{"formula": "BMe3 adsorbed on Ir(111), with a quarter layer of O in fcc hollows (2×2)", "case": "0.98 intact molecules per nm²", "xc": "r2SCAN+rVV10", "surface deformation energy [eV]": 0.04, "molecular deformation energy on adsorption [eV]": 0.52, "interaction energy between the deformed adsorbate and the deformed surface [eV]": -1.24, "nonlocal dispersion contribution to the adsorption energy [eV]": -0.49}
{"formula": "HF adsorbed on Si(100)-(2×1), with one NH2 and one H on each dimer, and every NH2 on the same side of the row", "case": "coverage 0.85 per nm², intact", "xc": "r2SCAN+rVV10", "surface deformation energy [eV]": 0.06, "molecular deformation energy on adsorption [eV]": 0.14, "interaction energy between the deformed adsorbate and the deformed surface [eV]": -0.99, "nonlocal dispersion contribution to the adsorption energy [eV]": -0.06, "change in zero-point energy upon adsorption [eV]": 0.07, "top harmonic vibrational wavenumber of the adsorbate [1/cm]": 2566}
{"formula": "AlMe2F adsorbed on α-cristobalite SiO2(101) with 4.9 single silanols per nm²", "case": "coverage 0.61 per nm², intact", "xc": "r2SCAN+rVV10", "surface deformation energy [eV]": 0.40, "molecular deformation energy on adsorption [eV]": 0.34, "interaction energy between the deformed adsorbate and the deformed surface [eV]": -2.34, "nonlocal dispersion contribution to the adsorption energy [eV]": -0.22}
{"formula": "CH₃F adsorbate on a distorted, bare cubic TaN(100) slab", "case": "0.65 intact molecules per nm²", "xc": "r2SCAN+rVV10", "remark": "the thin slab distorts; the surface is metastable, as it has a lower form; at best metastable, as a reacted form is lower in r2SCAN+rVV10", "surface deformation energy [eV]": 0.03, "molecular deformation energy on adsorption [eV]": 0.03, "interaction energy between the deformed adsorbate and the deformed surface [eV]": -0.71, "nonlocal dispersion contribution to the adsorption energy [eV]": -0.20, "change in zero-point energy upon adsorption [eV]": 0.04, "top harmonic vibrational wavenumber of the adsorbate [1/cm]": 3172}